Simulation summary

- In3AlN4 (space group P3m1), Pb substituting for In (site 1 of 3), 1 in 12: WC calculated gap between filled and empty levels 0.000 eV
- orthorhombic ordered AlP0.75As0.25 (space group No. 38), neutral Al antisite on the As site, 32 atoms per supercell: DFT-LDA (remark: doubtful: the moment doesn't fit the electron count, so bands are partly filled on this k-mesh) calculated gap between filled and empty levels 0.000 eV
- trigonal ordered AlP0.5Sb0.5 (space group No. 156), S dopant on a P site, 1/9 substitution: DFT (PBEsol) calculated gap between filled and empty levels 0.000 eV
- orthorhombic In3P2As (space group No. 21), neutral In interstitial, 24 atoms per supercell: DFT (PBE) calculated gap between filled and empty levels 0.000 eV
- cubic ordered InAs0.25P0.75 (space group No. 215), Sn dopant on an As site, 1/4 substitution: DFT (PBEsol) calculated gap between filled and empty levels 0.000 eV
- rhombohedral Bi2Te2Se (space group No. 166), ε_biaxial = -1%, strain plane (0001) in the ordered-cell basis: PBE+D3(BJ) calculated gap between filled and empty levels 0.116 eV
- orthorhombic SnSi5Ge6 (space group No. 25), B dopant on a Si site (site 2 of 3), 1/10 substitution: optB88-vdW calculated gap between filled and empty levels 0.000 eV
- monoclinic sodium cuprate(III) (space group No. 12): HSE06 hybrid DFT calculated gap between filled and empty levels 2.464 eV
- rhombohedral ordered In0.75Ga0.25Se0.5S0.5 (space group No. 160), neutral vacancy on the Ga sublattice, (0001) biaxial strain ε = +2.4% (indexed on the ordered crystal's axes), 32 atoms per cell: DFT-LDA calculated gap between filled and empty levels 0.000 eV
- monoclinic Ga6N5P (space group No. 8): r2SCAN+D3(BJ) calculated gap between filled and empty levels 0.000 eV
- Ge3C (space group Cm), Al substituting for Ge (site 7 of 9), 5.56% Al: DFT (PBEsol) calculated gap between filled and empty levels 0.000 eV
- MgCuO3 (space group R-3): HSE06+D3(BJ)-ATM (remark: doubtful) calculated gap between filled and empty levels 0.344 eV
- NbSSe, neutral S antisite on the Se site in a sheet, 36 atoms per supercell: DFT (PBE) calculated gap between filled and empty levels 0.000 eV
- trigonal ordered Cd0.5Zn0.5O (space group No. 156), Al dopant on a Zn site (site 2 of 3), 1/9 substitution: LDA+U calculated gap between filled and empty levels 0.000 eV
- cubic ordered Zn0.25Cd0.75O (space group No. 215), Cu dopant on a Zn site, 1/4 substitution: r2SCAN meta-GGA calculated gap between filled and empty levels 0.000 eV
- CuPt-ordered InP0.5As0.5: DFT-LDA calculated gap between filled and empty levels 0.000 eV